Q: What does r²SCAN+rVV10 give for layered hexagonal phase of GaN with an indium cation fraction of 8.33%, constrained to stay flat (epitaxially strained to the (0001) plane of the wurtzite phase at +1% biaxial strain, single Ga₄₄In₄N₄₈ SQS)?
A: The mean qB(Ga) is 1.70 e, the mean qB(In) is 1.66 e and the mean qB(N) is -1.70 e.